At the optB88-vdW//rev-vdW-DF2 level, H2* dissociation to 2 H* on C6H6/Mo(110) at a coverage of 1.1 C6H6/nm² (periodic surface cell of 1.75 square nanometres) (remark: the same calculation in rev-vdW-DF2 missed its lab check on clean surfaces' barriers; the clean surface's cell may differ in width) shows an energy of the transition state less that on the clean surface, both relative to the gas of 0.01 eV.

According to optB88-vdW//rev-vdW-DF2, the reaction HI* + Cl* → HCl* + I* on Ru(0001) precovered with 7.9 Cl per nm² (periodic surface cell of 1.02 square nanometres) (remark: the same calculation in rev-vdW-DF2 missed its lab check on clean surfaces' barriers; the barrier may be too high, as the path starts above the reactants' lowest state; it binds differently on the clean surface) has an energy of the transition state less that on the clean surface, both relative to the gas of 2.76 eV.

At the r2SCAN+rVV10//rev-vdW-DF2 level, the reaction Rh(cod)(Cp)* → Rh(cyclo[CCHCHCHCH])(cod)* + H* on Rh(111) precovered with 3.8 NH per nm² (1.57 nm² cell, cod: 1,5-cyclooctadiene) (remark: the same calculation in rev-vdW-DF2 missed its lab check on clean surfaces' barriers; the slab's lower magnetic state isn't used; it binds differently on the clean surface) shows an energy of the transition state less that on the clean surface, both relative to the gas of 0.30 eV.

According to optB88-vdW//rev-vdW-DF2, the reaction AlH3(N(CH3)3)* → AlH3* + N(CH3)3* on Al-terminated θ-CuAl2(001) precovered with 2.2 acac per nm² (1.83 nm² cell, acac: acetylacetonate) (remark: the same calculation in rev-vdW-DF2 missed its lab check on clean surfaces' barriers; the layer has a lower arrangement that the search missed; the surface itself rearranges; the layer rearranges into a higher form than its reference, and a lower one may exist; only an estimate, as no saddle converged; the clean surface's cell may differ in width) has an energy of the transition state less that on the clean surface, both relative to the gas of 0.44 eV.